Simulation summary

cobalt selenide (CoSe) [No. 194], at 3 GPa; rSCAN; mean density of states in a window of roughly ±0.2 eV centred on EF 0.772 states/eV per atom; ⟨vF⟩ 3.553 10⁵ m/s
zirconium chloride (ZrCl), 2D form; DFT (LDA); work function Φ 4.1 eV
Cd2HgS2Se [P3m1], +0.8% biaxial strain in the (0001) plane; PET-OMAD-S (machine-learned potential); min. optical phonon freq. at Γ (imag. as negative) 24.11 cm^-1
Al3P5N8 [Pmm2]; DFT (LDA); calculated bandgap 0.0 eV
calcium lithium oxide (CaLiO2) [No. 123]; PBE+D4; calculated bandgap 0.0 eV
ordered Zr0.25Ti0.75Si2 [No. 21], under biaxial strain of +1% in the (001) plane; DFT-PBE; maximum first-shell Ti–neighbour separation r_max 2.884 Å; ε⊥ (normal to the (001) plane) -0.327 %
CsSnClIBr [No. 123], -2.4% axial strain in the [100] direction; PET-OMAD-S (machine-learned potential); volume per atom 38 Å3/atom
Tl2BiSbTe4 [No. 12], +0.75% axial strain in the [100] direction; PET-OMat-S (machine-learned potential); volume per atom 36 Å3/atom
iron niobium sulfide (FeNbS4) [No. 187], under biaxial strain of +4.5% in the (0001) plane; rev-vdW-DF2; ε⊥ (normal to the (0001) plane) -2.300 %
cesium chromium platinum fluoride (Cs4CrPtF12) [No. 166]; DFT-PBE; volume per atom 22 Å3/atom
magnetite (Fe3O4); DFT (LDA) (remark: not the ground state); magnetic moment per atom 1.9 Bohr magnetons per atom [expt.: saturation moment per atom = 0.57 μB (inverse spinel)]
ScInN2 [R-3m]; DFT-PBEsol (remark: doubtful: it includes the strain energy of another functional's geometry); enthalpy of formation -1.0 eV atom⁻¹
fcc Ir [No. 225]; DFT-PBE; B0 348 GPa [expt.: bulk modulus = 357 GPa]
ScInSe2Te, 2D form; DFT-PBEsol; avg. NN distance rNN 2.745 Å; distance between the outermost atomic planes 6.531 Å; lattice constant a 3.952 Å; mean bond length between the In site and its 6 nearest neighbours 2.799 Å
intermetallic Co3Ni4Ag [No. 10], same cell size and shape as Co3Ni4Cu; optB88-vdW; magnetic moment per atom 0.9 Bohr magnetons per atom
Nb2CN [No. 166]; SevenNet-0 (machine-learned potential); volume per atom 11 Å3/atom